Simulation summary

Within DFT-LDA, GaAlPSb in Pmm2 (+1% biaxial strain in the (010) plane) is found to have a calculated electronic band gap of 0.2 eV.

monoclinic MgCoO2 in No. 8 was studied in DFT (PBE), where its E_f equals -1.6 eV per atom.

tetragonal KLaRu2S6 in No. 123 was studied in DFT (PBE) (remark: doubtful), where its total magnetic moment per atom equals 0.3 μB per atom.

orthorhombic WMo2 in No. 69 was studied in DFT (PBEsol), where its mean density of states in a window of roughly ±0.2 eV centred on E_F equals 0.573 states/eV per atom and its mean carrier speed at the Fermi energy equals 7.324 10⁵ m/s.